DFT results

At the r²SCAN+rVV10 level, tetragonal K2BrClF2 (space group I4mm) shows a volumetric mass density of 2.12 g/cm3, an energy above the lowest-energy combination of other phases of 77 meV per atom and an atomization energy per atom of 3.03 eV/atom.